| Formula | System | Method | Remark | Binding energy with respect to atomic H (positive = exothermic binding) at EF = EV of amorphous InGaZnO4 [eV] | Energy released on binding a free H atom, with the Fermi level at mid-gap of amorphous InGaZnO4 [eV] | E_bind of H (isolated-atom reference, positive = stable against loss of the atom), EF at the amorphous InGaZnO4 CBM [eV] |
|---|---|---|---|---|---|---|
| oxygen vacancy with incorporated hydrogen near the interface of amorphous SiO2 on amorphous InGaZnO4, model 2 | z = 1.2 Å into amorphous InGaZnO4, with z = 0 at interface 1 | HISS | one site in one model; the defect moves or rebonds away from this site; a lower state of another sort isn't counted; an unsure charge correction; a lower structure may be missing; the passivant doesn't stay bonded at the defect; its depth differs with its charge; not checked against measurements | 5.68 | 3.90 | 2.12 |